{"formula": "Co6MoTi", "sg": "P-6m2", "case": "-2% biaxial strain in the (0001) plane", "xc": "DFT-r2SCAN", "ε_zz (z normal to the (0001) plane) [%]": 1.181}
{"formula": "W2TiMoS8", "sg": "P3m1", "case": "-1.6% biaxial strain in the (0001) plane", "xc": "r2SCAN+rVV10", "ε_zz (z normal to the (0001) plane) [%]": 0.693}
{"formula": "Ca2PdCuP2", "sg": "P-6m2", "case": "+1% biaxial strain in the (0001) plane", "xc": "DFT-r2SCAN", "ε_zz (z normal to the (0001) plane) [%]": -0.641}
{"formula": "Sn3S4Te2", "sg": "P3m1", "case": "+1% biaxial strain in the (0001) plane", "xc": "r2SCAN+D3(BJ)", "ε_zz (z normal to the (0001) plane) [%]": -1.109}
{"formula": "ordered Hg0.5Zn0.5S0.5Se0.5", "sg": "R3m", "case": "+3% biaxial strain in the (0001) plane", "xc": "DFT-PBEsol", "ε_zz (z normal to the (0001) plane) [%]": -2.244}
{"formula": "GaAgTi", "sg": "P6_3/mmc", "case": "+1% biaxial strain in the (0001) plane", "xc": "DFT-r2SCAN", "ε_zz (z normal to the (0001) plane) [%]": -0.733}
{"formula": "MnN2Se2", "sg": "P-3m1", "case": "+3% biaxial strain in the (0001) plane", "xc": "r2SCAN+rVV10", "ε_zz (z normal to the (0001) plane) [%]": -1.817}
{"formula": "RhScBaO6", "sg": "P-31c", "case": "-1% biaxial strain in the (0001) plane", "xc": "DFT-r2SCAN", "ε_zz (z normal to the (0001) plane) [%]": 1.279}
{"formula": "ordered GeS0.5Te0.5", "sg": "R3m", "case": "-0.75% biaxial strain in the (0001) plane", "xc": "DFT-PBEsol", "ε_zz (z normal to the (0001) plane) [%]": 0.784}
{"formula": "Ni2Co2RuSi10", "sg": "R3m", "case": "-3.6% biaxial strain in the (0001) plane", "xc": "DFT-r2SCAN", "ε_zz (z normal to the (0001) plane) [%]": 3.335}
{"formula": "ScTe", "sg": "P6_3/mmc", "case": "-1% biaxial strain in the (0001) plane", "xc": "DFT-r2SCAN", "ε_zz (z normal to the (0001) plane) [%]": 1.064}
{"formula": "SnSeO", "sg": "P3_1", "case": "+0.5% biaxial strain in the (0001) plane", "xc": "DFT-r2SCAN", "ε_zz (z normal to the (0001) plane) [%]": -0.334}